Computed values

Sr2Pd2Ga (space group No. 15) | DFT-r2SCAN | ε_2^inter(3 eV) 6.4 | ε_2^inter(5 eV) 4.8
Ti4ZnSnC2 (space group No. 187) | DFT-r2SCAN | ε_2^inter(0.5 eV) 46 | ε_2^inter(0.75 eV) 44 | ε_2^inter(1 eV) 47 | ε_2^inter(1.25 eV) 27 | ε_2^inter(1.5 eV) 19 | ε_2^inter(2 eV) 16
LaO (space group No. 176) | r²SCAN+rVV10 | ε_2^inter(0.5 eV) 15 | ε_2^inter(0.75 eV) 7.2 | ε_2^inter(1 eV) 9.7 | ε_2^inter(1.25 eV) 14 | ε_2^inter(1.5 eV) 14 | ε_2^inter(2 eV) 6.4
HfCuGeAs (space group P4/nmm) | DFT-r2SCAN | ε_2^inter(3 eV) 16 | ε_2^inter(5 eV) 13